Simulation summary

| Crystal | Symmetry | Case | Theory | Remark | Result |
|---|---|---|---|---|---|
| Br3Cl3Cs2W | R3m | 1/1 superlattice | MACE-MPA-0 (machine-learned potential) | - | Hill shear modulus 3.82 GPa; aggregate Young's modulus Y (VRH) 9.39 GPa; highest phonon frequency at q = 0 for the cell used in the calculation 287.9 cm-1; Poisson's ratio (Hill) 0.227; polycrystalline longitudinal sound velocity 1.637 km/s; transverse acoustic velocity vT in polycrystalline form 0.972 km/s |
| ordered Mg0.5Zn0.5SiO3 | P2/m | 2/2 superlattice | PBE | - | calculated band gap 3.17 eV |
| Al2CoCu | P4/mmm | - | PW91 | doubtful: it includes the strain energy of another functional's geometry | ΔHf -0.41 eV atom⁻¹ |
| silicon ditelluride | - | sheet, two monolayers in the same orientation, tellurium above silicon | PBEsol | - | DOS within ~0.2 eV of EF 0.476 states/eV per atom |